Simulation summary

Ca₃MgO₈Sn₂ (space group C2/c); DFT-r2SCAN; volume 13.2 Å3/atom